First-principles data

Hf2PtS3Se3, substitutional phosphorus impurity at the selenium site (P(Se)) (site 1 of 3) in a sheet, on 1 of 9 sublattice sites
functional: DFT (PBEsol)
remark: doubtful
work function: 5.57 eV

monoclinic La3Pt2Ge4 (#12), (010) face, 4.3 Å thick film
functional: HSE12s
work function: 3.98 eV

monoclinic La2NiAu2 (#12), (010) face, 4.0 Å thick film
functional: r²SCAN+rVV10
work function: 2.59 eV

tetragonal Y2ZrP3 (#139), (100) face, 9.7 Å thick film
functional: DFT (PBEsol)
work function: 3.72 eV

orthorhombic YNbN2 (#62), (010) face, 4.9 Å thick film
functional: r2SCAN meta-GGA
work function: 3.37 eV

Sr2BiF2, (101)-cut slab, around 8 Å in thickness, indices relative to the ordered structure's axes, outermost F exchanged for H
functional: HSE06 hybrid DFT
remark: doubtful: this k-mesh is coarse for a metal
work function: 2.10 eV

trigonal Pt2Ni3Sn4 (#156), (11-20) face, 8.3 Å thick film
functional: DFT (PBEsol)
work function: 4.64 eV

Sc2CoSi2 (C2/m), (010) surface, 3.9 Å film
functional: DFT (PBEsol)
work function: 3.92 eV

hexagonal Ca3Sn (#194), (10-10) face, 12.3 Å thick film
functional: r2SCAN meta-GGA
work function: 2.94 eV

rhombohedral Pd3AuSn6 (#166), (11-20) face, 6.6 Å thick film
functional: HSE06 hybrid DFT
work function: 4.38 eV

tetragonal Mg2Hf2Ti (#139), (110) face, 8.5 Å thick film
functional: DFT-LDA
work function: 3.28 eV

tetragonal La2Cu2Ga (#127), (101) face, 7.0 Å thick film
functional: r²SCAN+D4
work function: 2.83 eV

monoclinic V5Ru2 (#12), (100) face, 9.3 Å thick film
functional: HISS
work function: 3.84 eV

tetragonal YOs2Si2 (#139), (100) face, 4.1 Å thick film
functional: vdW-DF3-opt1
work function: 4.61 eV

cubic ordered CoGa0.5Al0.5 (#225), (110) face, 8.0 Å thick film
functional: HSE06 hybrid DFT
remark: doubtful: the cells may be in different spin or electronic states, so their differences needn't come from the stated change
work function: 4.73 eV

tetragonal Ca6AuAg (#139), (100) face, 5.2 Å thick film
functional: r2SCAN meta-GGA
work function: 2.67 eV

Sc2Mn3Ge (P63/mmc), (10-10) surface, 8.5 Å film
functional: DFT (PBEsol)
work function: 3.69 eV

trigonal Co2Si3 (#164), (0001) face, 18.5 Å thick film
functional: PBEsol+SOC
work function: 4.70 eV

tetragonal Y5ScCu4 (#123), (110) face, 7.3 Å thick film
functional: HSE06 hybrid DFT
work function: 3.02 eV

tetragonal ordered W0.8Mo0.2 (#87), (100) face, 10.6 Å thick film
functional: HISS
work function: 4.26 eV

orthorhombic MnFeB2 (#38), (010) face, 5.8 Å thick film
functional: r²SCAN+rVV10
work function: 4.38 eV

tetragonal CaPtSiGe2 (#107), (100) face, 4.4 Å thick film
functional: DFT-LDA
remark: doubtful
work function: 4.39 eV

rhombohedral RuPtAl4 (#166), (11-20) face, 8.3 Å thick film
functional: AM05
work function: 4.25 eV

orthorhombic BaSr2RhO5 (#71), (100) face, 7.6 Å thick film
functional: DFT (PBEsol)
work function: 2.95 eV